Calculated properties

Task: estimate the SevenNet-0 (machine-learned potential) result for InGa2AlO6 [R3] (+1.2% biaxial strain in the (0001) plane).
Answer: energy relative to the unstrained cell 3.594 meV/atom and mean in-plane stress, positive in tension 4.520 GPa

Task: estimate the GGA-PBEsol result for cubic PtVSi [F4̄3m].
Answer: net moment 0.33 μB/atom

Q: What does SevenNet-0 (machine-learned potential) give for NbRuCoAl [P4mm] (-2.4% biaxial strain in the (001) plane, other dimensions held) (remark: doubtful: it relaxed to a cell whose proportions differ from the given one's by over 8%; without LO-TO splitting)?
A: The top optical phonon is 360 cm-1.

Q: What does SevenNet-l3i5+D3(BJ) (machine-learned potential) give for tetragonal ScInN₂ [P4̄m2] (under biaxial strain of -1% in the (001) plane)?
A: The volume is 14.8 Å³/atom.